{"formula": "C", "sg": "Fd-3m", "case": "N on C's site next to interstitial H, charge +1, spin 1/2, about C3v symmetry, nucleus: C with 4 C at 1.53 to 1.56 Å, 2.53 Å from the atom with the most spin, mean of 6 alike", "xc": "PBEsol on HSE06 geometries", "isotropic ¹³C hyperfine coupling a [MHz]": 6.05, "axial ¹³C hyperfine coupling b (A∥ = a + 2b) [MHz]": 0.94, "net spin on the atom (in its Voronoi cell) [electrons]": 0.006}
{"formula": "4H-SiC", "case": "(H_{i} + Vac_{Si}) complex, 4H polytype, charge -1, spin 1, on the hexagonal site of Si, about C3v symmetry, nucleus: C with 4 Si at 1.88 to 1.90 Å, 2.97 Å from the atom with the most spin, mean of 3 alike", "xc": "r2SCAN on HSE06 geometries", "remark": "in a test radical the isotropic part was over 25% off the all-electron value", "isotropic ¹³C hyperfine coupling a [MHz]": 5.40, "axial ¹³C hyperfine coupling b (A∥ = a + 2b) [MHz]": 1.38}